Butanethiol adsorbed on amorphous HfO2 with 6.7 OH per nm² (1.19 nm² cell) was studied in r2SCAN+rVV10 (remark: one patch of a glass that a learned potential made), where its minimum S(molecule)–Hf(surface) distance equals 2.97 Å and its net molecular charge in the adsorbed state (Bader partitioning) equals 0.04 e.